Calculated properties

Within r2SCAN+rVV10, Sr4GeTe5 (space group I4) is found to have an average vibrational frequency of the strontium atoms of 108 cm-1, an average vibrational frequency of the germanium atoms of 86 cm-1 and an average vibrational frequency of the tellurium atoms of 88 cm-1.
Within r2SCAN+U, ZnMnO(PO4) (space group C2/c, monoclinic) is found to have an average vibrational frequency of the zinc atoms of 158 cm-1, an average vibrational frequency of the manganese atoms of 280 cm-1, an average vibrational frequency of the phosphorus atoms of 629 cm-1 and an average vibrational frequency of the oxygen atoms of 496 cm-1.
CoMnO4 (space group Pmc21, orthorhombic) was studied in r2SCAN+U+rVV10, where its average vibrational frequency of the cobalt atoms equals 342 cm-1, its average vibrational frequency of the manganese atoms equals 332 cm-1 and its average vibrational frequency of the oxygen atoms equals 500 cm-1.
Within r2SCAN+rVV10, Sr5N2Se2 (space group C2/m, monoclinic) is found to have an average vibrational frequency of the strontium atoms of 121 cm-1, an average vibrational frequency of the nitrogen atoms of 313 cm-1 and an average vibrational frequency of the selenium atoms of 125 cm-1.
Within r2SCAN meta-GGA, Co3Al3Si4 (space group Im-3m, cubic) is found to have an average vibrational frequency of the cobalt atoms of 257 cm-1, an average vibrational frequency of the aluminum atoms of 256 cm-1 and an average vibrational frequency of the silicon atoms of 293 cm-1.
C5H9N2O8Tm (space group C2221, orthorhombic) was studied in r2SCAN+rVV10, where its average vibrational frequency of the nitrogen atoms equals 641 cm-1, its average vibrational frequency of the hydrogen atoms equals 1668 cm-1, its average vibrational frequency of the thulium atoms equals 137 cm-1, its average vibrational frequency of the carbon atoms equals 910 cm-1 and its average vibrational frequency of the oxygen atoms equals 480 cm-1.
Within r2SCAN meta-GGA, CoV2S4 (space group C2/m, monoclinic) is found to have an arithmetic mean of the phonon frequencies of 239 cm-1, a θD (from mean phonon frequency) of 458 K, a widest gap in the phonon density of states of 0 cm-1, an E_ZPE of 44.4 meV/atom and a cv at 298 K of 0.536 J g⁻¹ K⁻¹.
Within r2SCAN meta-GGA, Sr2GdO4 (space group Pbam) is found to have an arithmetic mean of the phonon frequencies of 243 cm-1, a θD (from mean phonon frequency) of 466 K, a widest gap in the phonon density of states of 18 cm-1, an E_ZPE of 45.2 meV/atom and a cv at 298 K of 0.386 J g⁻¹ K⁻¹.
Sr2MnPdO6 (space group R-3, rhombohedral) was studied in r2SCAN+U, where its average vibrational frequency of the strontium atoms equals 144 cm-1, its average vibrational frequency of the manganese atoms equals 278 cm-1, its average vibrational frequency of the palladium atoms equals 241 cm-1 and its average vibrational frequency of the oxygen atoms equals 372 cm-1.
CaV2O4 (space group Fddd) was studied in r2SCAN+U, where its average vibrational frequency of the calcium atoms equals 248 cm-1, its average vibrational frequency of the vanadium atoms equals 285 cm-1 and its average vibrational frequency of the oxygen atoms equals 437 cm-1.
Within r2SCAN+rVV10, Ba2NCl (space group R-3m) is found to have an average vibrational frequency of the barium atoms of 90 cm-1, an average vibrational frequency of the nitrogen atoms of 238 cm-1 and an average vibrational frequency of the chlorine atoms of 129 cm-1.
CuHg2GaTe4 (space group I-42m, tetragonal) was studied in r2SCAN+rVV10, where its average vibrational frequency of the copper atoms equals 121 cm-1, its average vibrational frequency of the mercury atoms equals 62 cm-1, its average vibrational frequency of the gallium atoms equals 155 cm-1 and its average vibrational frequency of the tellurium atoms equals 114 cm-1.
NiRuF6 (space group R-3, rhombohedral) was studied in r2SCAN+U, where its average vibrational frequency of the nickel atoms equals 227 cm-1, its average vibrational frequency of the ruthenium atoms equals 277 cm-1 and its average vibrational frequency of the fluorine atoms equals 323 cm-1.
Cr(PO4)F (space group C2/c, monoclinic) was studied in r2SCAN+U, where its arithmetic mean of the phonon frequencies equals 470 cm-1, its θD (from mean phonon frequency) equals 902 K, its widest gap in the phonon density of states equals 195 cm-1, its E_ZPE equals 87.5 meV/atom and its cv at 298 K equals 0.701 J g⁻¹ K⁻¹.
Ge2ON2 (space group Imm2, orthorhombic) was studied in r2SCAN meta-GGA, where its average vibrational frequency of the germanium atoms equals 293 cm-1, its average vibrational frequency of the oxygen atoms equals 478 cm-1 and its average vibrational frequency of the nitrogen atoms equals 624 cm-1.
ordered Mg0.5Hg0.25Zn0.25Se (space group I-42m, tetragonal) was studied in r2SCAN+rVV10, where its average vibrational frequency of the magnesium atoms equals 252 cm-1, its average vibrational frequency of the mercury atoms equals 60 cm-1, its average vibrational frequency of the zinc atoms equals 144 cm-1 and its average vibrational frequency of the selenium atoms equals 145 cm-1.